Simulation summary

compound	theory	remark	H(TS) − H(separated reactants) at 298 K on the singlet (S = 0) surface [kJ/mol]
gas-phase protolysis Ru(CH3)Cp(CO)2 + HI → Ru(CH3)I(CO)2 + CpH	r²SCAN-D4//ωB97X-D3(BJ)	the same calculation in ωB97M-V missed its lab check on activation energies	97.3